Simulation summary

Compound; Symmetry; Functional; Magnetic moment per atom [μ_B/atom]
MgSn6Ge7Te14; R3; r2SCAN+rVV10; 0.00